First-principles data

tetragonal OsNb3 (P4/mmm) by MACE-MPA-0 (machine-learned potential) => enthalpy of formation -0.23 eV per atom
Nb3MnO6 (P6322) by PBEsol+DMFT => max. long-lived d moment (PM state) 4.786 μB, max. d-shell μ_inst 4.809 μB
monoclinic Zn2SSe (Cm) by r2SCAN meta-GGA => mean atomic volume 21.1 Å³ per atom
monoclinic Sr2Cs2STe2 (C2/m) by r2SCAN meta-GGA => average electron effective mass 0.32 m0